First-principles data

Cu Σ13(510) grain boundary
functional: DFT-r2SCAN
boundary energy: 0.954 J/m²
excess volume: 0.253 Å
specific resistance: 0.109 fΩ m²

a Σ13(134) grain boundary in Mo
functional: DFT-r2SCAN
boundary energy: 1.95 J/m²
excess volume: 0.276 Å
specific resistance: 0.755 fΩ m²

a (11-23) grain boundary in Ru
functional: DFT-r2SCAN
boundary energy: 1.868 J/m²
excess volume: 0.291 Å
specific resistance: 0.654 fΩ m²